Within hybrid DFT (HSE06), a Si vacancy near the interface of Al2O3 on Si(001) (3.0 Å into the Si from interface 2, the lower (001) face of Si against Al2O3, at a site bonded to 4 Si, Fermi level at the VBM of Si, against Si) (remark: one site in one model; not converged with the cell's size; not checked against measurements) is found to have a defect formation energy in charge state -3 of 7.13 eV.
Within optB88-vdW//rev-vdW-DF2, atomic Zr adsorbed on Al-terminated D023-ZrAl3(110) (remark: the same calculation in rev-vdW-DF2 missed its lab check) is found to have an E<sub>form</sub> relative to bulk Zr of 0.56 eV.
Ir(cod)Cp adsorbed on Ir(211) precovered with 1.6 (Cp) per nm² (1.82 nm² cell, cod: 1,5-cyclooctadiene) was studied in rev-vdW-DF2 (remark: this method missed its lab check on clean surfaces), where its formation energy (against Ir(cod)Cp(g)) equals -2.99 eV and its ΔΔE_ads vs. clean surface (positive = weaker binding) equals 1.00 eV.
Within hybrid DFT (HSE06), H interstitial near the GeO<sub>2</sub>–Ge(001) interface (0.3 Å into the amorphous GeO2 from interface 2, bonded to 1 O at charge +1, bonded to 1 O at charge -1, Fermi level at the VBM of Ge, against H2 molecules) (remark: one site in one model; not checked against measurements) is found to have a defect formation energy in charge state +1 of -0.05 eV.
Within optB88-vdW//rev-vdW-DF2, SiCl<sub>2</sub>OCH<sub>3</sub>(ads) on HfSi(210) (Si-term., b < c < a) (remark: the same calculation in rev-vdW-DF2 missed its lab check) is found to have a ΔE<sub>form</sub> against gas-phase CH<sub>4</sub>, H<sub>2</sub>O, SiH<sub>4</sub>, HCl and H<sub>2</sub> of -3.52 eV.
Within DFT (r2SCAN), a Si vacancy near the interface between SiO<sub>2</sub> and relaxed Si<sub>0.5</sub>Ge<sub>0.5</sub>(001) (3.3 Å from interface 2 on the Si<sub>0.5</sub>Ge<sub>0.5</sub> side, 2×Ge + 2×Si neighbours, ε<sub>F</sub> at the Si<sub>0.5</sub>Ge<sub>0.5</sub> VBM, vs. Si) (remark: one site in one model; a nearby site is lower; a lower state of another sort isn't counted; includes a wider rearrangement of the stack; not checked against measurements) is found to have a defect formation energy in charge state 0 of 3.30 eV.
gallium interstitial near the heterointerface of an amorphous Al<sub>2</sub>O<sub>3</sub> film on amorphous InGaZn<sub>4</sub>O<sub>7</sub> (0.2 Å into the amorphous Al2O3 from interface 1, bonded to 4 O at charge +3, bonded to 3 O + 2 Zn at charge +1, Fermi level at the VBM of amorphous InGaZn4O7, against α-Ga) was studied in HISS (remark: one site in one model; a hybrid's energy for a metal is a doubtful reference; not checked against measurements), where its defect formation energy in charge state +1 equals -2.16 eV.
atomic H adsorbed on Al-terminated θ-CuAl2(001) precovered with 16.4 H per nm² (surface cell area 1.83 nm²) was studied in r2SCAN+rVV10//rev-vdW-DF2 (remark: the same calculation in rev-vdW-DF2 missed its lab check on clean surfaces; the surface itself rearranges; may include a further rebuilding of the surface), where its formation energy E<sub>f</sub> with respect to gaseous H<sub>2</sub> equals -0.35 eV.
SiH<sub>2</sub>Cl on the Si-terminated tetragonal MoSi<sub>2</sub>(112) surface at an initial Br coverage of 6.5 atoms/nm² (surface cell area 1.24 nm²) was studied in rev-vdW-DF2 (remark: this method missed its lab check on clean surfaces; the surface itself rearranges; the layer rearranges into a higher form than its reference, and a lower one may exist; the layer has a lower arrangement that the search missed), where its energy of formation from SiH<sub>4</sub>(g), HCl(g) and H<sub>2</sub>(g) equals -0.84 eV.
Within hybrid DFT (HSE06), H interstitial near the SiO<sub>2</sub>–Si(110) interface (position 1.3 Å into a-SiO<sub>2</sub> from interface 1, 2 Si nearest neighbours at charge +1, 1 Si nearest neighbours at charge -1, E<sub>F</sub> at the top of the Si valence band, chemical potential set by H<sub>2</sub> molecules) (remark: one site in one model; its rebonding leaves an atom further out short of a bond; not checked against measurements) is found to have a defect formation energy in charge state 0 of 1.46 eV and a defect formation energy in charge state -1 of 2.10 eV.
Si(CH<sub>3</sub>)<sub>2</sub>(N(C(CH<sub>3</sub>)(NCH<sub>3</sub>))(CH<sub>3</sub>))* on Co(0001) was studied in optB88-vdW//rev-vdW-DF2 (remark: the same calculation in rev-vdW-DF2 missed its lab check), where its formation energy w.r.t. CH<sub>4</sub>(g) + NH<sub>3</sub>(g) + SiH<sub>4</sub>(g) + H<sub>2</sub>(g) equals 2.46 eV.
Within DD-PBE0, amorphous gallium zinc oxide (1:1 Ga:Zn) with one O replaced by F (averaged over sites, Fermi level at E<sub>C</sub>, chemical potentials from ½F<sub>2</sub> and ½O<sub>2</sub>) (remark: a learned potential made the glass; not checked against measurements) is found to have a formation energy in charge state +1 of 0.47 eV.
a Ge vacancy near the interface of SiO2 on Ge(001) (3.4 Å into the Ge from interface 1, at a site bonded to 4 Ge, Fermi level at the VBM of Ge, against Ge) was studied in HISS (remark: one site in one model; a nearby site is lower; a lower state of another sort isn't counted; not converged with the cell's size; not checked against measurements), where its defect formation energy in charge state 0 equals 3.93 eV.
Within HISS, a carbon vacancy close to the interface between a SiO<sub>2</sub> overlayer and 4H-SiC(11-20) (5.3 Å into the 4H-SiC from interface 1, at a site bonded to 4 Si, Fermi level at the VBM of 4H-SiC, against graphite) (remark: one site in one model; not checked against measurements) is found to have a defect formation energy in charge state +2 of 1.40 eV, a defect formation energy in charge state +1 of 3.28 eV, a defect formation energy in charge state 0 of 5.24 eV, a defect formation energy in charge state -1 of 8.48 eV and a defect formation energy in charge state -2 of 11.59 eV.
a near-interface Si vacancy, ZrO<sub>2</sub>/SiO<sub>2</sub> on (001) Si (interface 1, upper Si (001) face/SiO<sub>2</sub>, 7.2 Å on the Si side, 4 Si coordination at the site, E<sub>F</sub> = E<sub>V</sub> of Si, vs. Si) was studied in hybrid DFT (HSE06) (remark: one site in one model; a nearby site is lower; a lower state of another sort isn't counted; not checked against measurements), where its defect formation energy in charge state +2 equals 4.07 eV, its defect formation energy in charge state +1 equals 3.97 eV and its defect formation energy in charge state 0 equals 4.23 eV.
Within DFT (r2SCAN), a Si vacancy near the interface of nitrided SiO2 on Si0.75Ge0.25(110) strained to Si (8.5 Å into the Si0.75Ge0.25 from interface 1, at a site bonded to 3 Ge + 1 Si, Fermi level at the VBM of Si0.75Ge0.25, against Si) (remark: one site in one model; not checked against measurements) is found to have a defect formation energy in charge state +2 of 3.87 eV, a defect formation energy in charge state +1 of 3.48 eV, a defect formation energy in charge state 0 of 3.27 eV, a defect formation energy in charge state -1 of 3.55 eV, a defect formation energy in charge state -2 of 4.13 eV and a defect formation energy in charge state -3 of 5.01 eV.
Within r2SCAN+rVV10//rev-vdW-DF2, CH<sub>2</sub> adsorbed on the (10-11) facet of Ni<sub>2</sub>Al<sub>3</sub> with Al as the terminating layer (remark: the same calculation in rev-vdW-DF2 missed its lab check) is found to have a formation energy w.r.t. CH<sub>4</sub>(g) + H<sub>2</sub>(g) of 0.30 eV.
Within HISS, interstitial O near the interface of HfO2 on Si(001) (0.6 Å into the Si from interface 2, the lower (001) face of Si against HfO2, bonded to 2 Si at charge 0, bonded to 1 Hf + 1 Si at charge -2, Fermi level at the VBM of Si, against O2 molecules) (remark: one site in one model; includes a wider rearrangement of the stack; its rebonding leaves an atom further out short of a bond; the defect moves or rebonds away from this site; its depth differs with its charge; not checked against measurements) is found to have a defect formation energy in charge state -1 of -2.21 eV.
Within RPBE//rev-vdW-DF2, a single H atom bound to the Si-terminated tetragonal WSi<sub>2</sub>(112) slab already carrying 18.5 W adatoms per nm² (surface cell area 1.24 nm²) (remark: the same calculation in rev-vdW-DF2 missed its lab check on clean surfaces; the layer is metastable) is found to have a formation energy E<sub>f</sub> with respect to gaseous H<sub>2</sub> of -0.91 eV and a ΔΔE_ads vs. clean surface (positive = weaker binding) of -0.39 eV.
Within RPBE//rev-vdW-DF2, the Rh(CH<sub>2</sub>CHCH<sub>2</sub>)(CH<sub>2</sub>CHCH)/Rh(100) adsorption system (remark: the same calculation in rev-vdW-DF2 missed its lab check) is found to have a formation energy with Rh(s), CH<sub>4</sub>(g) and H<sub>2</sub>(g) as reference states of 6.70 eV.
Within HISS, interstitial H near the interface of Al2SiO5 on GaN(0001) (5.0 Å into the amorphous Al2SiO5 from interface 1, the Ga face, (0001), of GaN against Al2SiO5, bonded to 1 O at charge +1, bonded to 1 Si at charge -1, Fermi level at the VBM of GaN, against H2 molecules) (remark: one site in one model; the H stays a proton, with its electrons on the stack's own atoms; not checked against measurements) is found to have a defect formation energy in charge state 0 of 2.24 eV.
Within optB88-vdW//rev-vdW-DF2, W(CH2)(CH3)5 adsorbed on W(110) (remark: the same calculation in rev-vdW-DF2 missed its lab check; some starts fell apart, so it may be short-lived) is found to have a formation energy with W(s), CH<sub>4</sub>(g) and H<sub>2</sub>(g) as reference states of 4.08 eV.
interstitial hydrogen in amorphous indium antimony oxide (In:Sb = 5:1) (mean over 5 sites with 3 In around the hydroxyl's O, Fermi level at the conduction band minimum, against ½H2) was studied in hybrid DFT (HSE06) (remark: a learned potential made the glass; not checked against measurements), where its formation energy in charge state +1 equals -1.22 eV.
Ni(CH3)Cl adsorbed on Ni(111) was studied in optB88-vdW//rev-vdW-DF2 (remark: the same calculation in rev-vdW-DF2 missed its lab check), where its energy of formation from Ni(s), CH<sub>4</sub>(g), HCl(g) and H<sub>2</sub>(g) equals -0.18 eV.
Within r2SCAN+rVV10//rev-vdW-DF2, CH<sub>3</sub>O on Mo(321) with 2.7 preadsorbed CH<sub>2</sub>CHCH<sub>2</sub> per nm² (surface cell area 1.11 nm²) (remark: the same calculation in rev-vdW-DF2 missed its lab check on clean surfaces; the layer rearranges into a higher form than its reference, and a lower one may exist) is found to have an energy of formation from CH<sub>4</sub>(g), H<sub>2</sub>O(g) and H<sub>2</sub>(g) of -0.58 eV and a ΔΔE_ads vs. clean surface (positive = weaker binding) of 0.31 eV.
SiH<sub>3</sub>SiH<sub>2</sub> adsorbed on the Si-terminated NiSi<sub>2</sub>(111) surface pre-covered by 9.5 Cl nm⁻² (surface cell area 1.15 nm²) was studied in rev-vdW-DF2 (remark: this method missed its lab check on clean surfaces; the surface itself rearranges; the layer rearranges into a higher form than its reference, and a lower one may exist), where its formation energy w.r.t. SiH<sub>4</sub>(g) + H<sub>2</sub>(g) equals 0.52 eV and its ΔΔE_ads vs. clean surface (positive = weaker binding) equals 1.24 eV.
Within DFT (r2SCAN), O_i near the HfO<sub>2</sub>/SiO<sub>2</sub>/Si<sub>0.5</sub>Ge<sub>0.5</sub>(001) interface (Si<sub>0.5</sub>Ge<sub>0.5</sub> strained to Si) (0.1 Å into the amorphous SiO2 from interface 1, the upper (001) face of Si0.5Ge0.5 against SiO2, bonded to 2 Si at charge 0, bonded to 2 Si at charge -2, Fermi level at the VBM of Si0.5Ge0.5, against O2 molecules) (remark: one site in one model; the defect moves or rebonds away from this site; not checked against measurements) is found to have a defect formation energy in charge state -2 of -1.40 eV.
Within r2SCAN+rVV10//rev-vdW-DF2, CH2CHCH adsorbed on Al-terminated NiAl(100) (remark: the same calculation in rev-vdW-DF2 missed its lab check) is found to have a formation energy w.r.t. CH<sub>4</sub>(g) + H<sub>2</sub>(g) of 2.21 eV.
Within hybrid DFT (HSE06), V_O near the orthorhombic Hf<sub>0.5</sub>Zr<sub>0.5</sub>O<sub>2</sub>(100)/amorphous SiO<sub>2</sub> interface (0.7 Å into the orthorhombic Hf0.5Zr0.5O2 from interface 1, at a site bonded to 1 Hf + 1 Zr, Fermi level at the VBM of orthorhombic Hf0.5Zr0.5O2, against O2 molecules) (remark: one site in one model; a lower state of another sort isn't counted; not checked against measurements) is found to have a defect formation energy in charge state +2 of -2.86 eV.
Within rev-vdW-DF2, atomic H adsorbed on Si-terminated IrSi(011) (axes b < a < c) precovered with 19.1 Ir per nm² (1.57 nm² cell) (remark: this method missed its lab check on clean surfaces) is found to have a formation energy E<sub>f</sub> with respect to gaseous H<sub>2</sub> of -0.71 eV and a ΔΔE_ads vs. clean surface (positive = weaker binding) of -0.34 eV.
Within DFT (r2SCAN), a near-interface Si vacancy, HfO<sub>2</sub>/SiO<sub>2</sub> on (110) Si (0.6 Å into the Si from interface 4, the lower (110) face of Si against SiO2, at a site bonded to 1 O + 3 Si, Fermi level at the VBM of Si, against Si) (remark: one site in one model; includes a wider rearrangement of the stack; not converged with the cell's size; not checked against measurements) is found to have a defect formation energy in charge state +2 of 3.13 eV and a defect formation energy in charge state +1 of 3.18 eV.
Within DD-PBE0, F_i defect in amorphous In-Ga-Zn oxide, cation ratio In:Ga:Zn = 5:1:6 (site in which it sits as a fluoride ion with charge -1, bond lengths to Ga, In, Zn of 2.02, 2.33, 2.45 Å from F, Fermi level at E<sub>CBM</sub>, μ_F = ½E_tot(F<sub>2</sub>)) (remark: a learned potential made the glass; not checked against measurements; one site in one model; includes a lasting rearrangement of the glass) is found to have a formation energy in charge state -1 of -3.45 eV.